DFT results

Q: What does r2SCAN+U+rVV10 give for Ag3Cl7Cr in Cm?
A: The nearest-neighbour Cr–Cl distance is 2.30 Å and the nearest-neighbour Ag–Cl distance is 2.48 Å.

Task: estimate the DFT (r2SCAN) result for Co4Ni2V in P1.
Answer: first-neighbor distance r(Co–Co) 2.41 Å, nearest-neighbour Co–Ni distance 2.45 Å and nearest-neighbour V–Ni distance 2.46 Å

Q: What does DFT (r2SCAN) give for Fe19P12Th5 in C2/m?
A: The 3p-projected electron count per P site in the occupied bands is 3.8 and the occupied P 3p band center relative to the Fermi level is -4.84 eV.

Q: What does DFT (r2SCAN) give for Ge4HfRh6 in P-6m2?
A: The volume per atom is 15 Å³/atom.

Task: estimate the DFT (r2SCAN) result for AsNbRu in F-43m.
Answer: electron effective mass for density of states calculations 0.65 m_0, conduction-band effective DOS at 300 K 1.3e+19 cm⁻³, E_CB2 − E_CB1 1.35 eV, effective mass of holes 0.64 m_0, hole DOS effective mass 2.6 m_0 and N_v at 300 K 1e+20 cm⁻³

Task: estimate the DFT (r2SCAN) result for Co2GaMg in P4/mmm.
Answer: CIELAB lightness L* 77, a* coordinate in CIELAB color space -1, CIE b* 0.00 and CIELAB chroma 1

Q: What does DFT (r2SCAN) give for La2OSnY in P4/mmm?
A: The Re ε_r at 633 nm wavelength is 1.3 and the imaginary permittivity ε″ at 633 nm is 11.

Task: estimate the r2SCAN+rVV10 result for Cs2Au2ThSe4 in C2/m.
Answer: average net Bader charge per Cs atom 0.78 e, average net Bader charge per Au atom -0.15 e, average net Bader charge per Th atom 2.21 e and average net Bader charge per Se atom -0.87 e

Task: estimate the r2SCAN+U result for CoMgO7P2 in P-1.
Answer: nearest-neighbour P–O distance 1.50 Å, nearest-neighbour Co–O distance 1.96 Å and nearest-neighbour Mg–O distance 2.00 Å

Task: estimate the r2SCAN+rVV10 result for C12H14Cl2N2O8 in P-1.
Answer: G-modulus 6.7 GPa, modulus of elasticity in tension 17.9 GPa, Poisson coefficient 0.32, mass density 1.72 g/cm3, K 16.5 GPa and universal anisotropy index A^U 3.2

Q: What does r2SCAN+U+rVV10 give for Cl8NaTlV2 in R-3?
A: The nearest-neighbour V–Cl distance is 2.22 Å, the nearest-neighbour Na–Cl distance is 2.78 Å and the nearest-neighbour Tl–Cl distance is 3.50 Å.

Task: estimate the DFT (r2SCAN) result for CaZnSn in P63/mmc.
Answer: elastic constant C11 133 GPa, elastic constant C12 35.5 GPa, elastic constant C13 20.3 GPa, elastic constant C33 51.0 GPa and elastic constant C44 30.9 GPa